Calculated properties

[PBE+D3(BJ)] CdBeH2F2 in Cmmm (remark: doubtful): orientationally averaged effective hole mass (harmonic average) = 1.562 mₑ